Task: estimate the DD-RSH-CAM result for strontium on the gallium site (Sr_Ga) in beta-Ga2O3 (space group #12) (4i Wyckoff site, 6 O neighbours, mean distance 2.00 Å).
Answer: Sr displacement from the ideal lattice site, charge state +1 0.19 Å